First-principles data

* rutile GeO2 in P42/mnm, carriers: electrons: full matrix elements in PBEsol, on HSE06's bands μn computed using full matrix elements 410 cm² V⁻¹ s⁻¹
* Al1 Rb1 Te2 in I4/mcm, tetragonal, carriers: electrons: full matrix elements in PBEsol, on HSE06's bands μn computed using full matrix elements 110 cm² V⁻¹ s⁻¹
* Cs1 O2 Y1 in R-3m, rhombohedral, carriers: electrons: full matrix elements in PBEsol, on HSE06's bands μn computed using full matrix elements 65 cm² V⁻¹ s⁻¹
* Cs1 Lu1 O2 in R-3m, rhombohedral, carriers: electrons: full matrix elements in PBEsol, on HSE06's bands μn computed using full matrix elements 69 cm² V⁻¹ s⁻¹
* I2 Pb2 Te1 in R-3m, rhombohedral, carriers: electrons: full matrix elements in PBEsol, on HSE06's bands μn computed using full matrix elements 210 cm² V⁻¹ s⁻¹
* In1 O2 Rb1 in R-3m, rhombohedral, carriers: electrons: full matrix elements in PBEsol, on HSE06's bands μn computed using full matrix elements 160 cm² V⁻¹ s⁻¹